Calculated properties

Crystal; Symmetry; System; Theory; Local moment on the manganese atoms nearest the surface [μB]
Co2 Ga3 Mn1; P4/mmm, No. 123; (0 0 1) surface plane, a half layer of Mn termination above Ga; r2SCAN; 4.00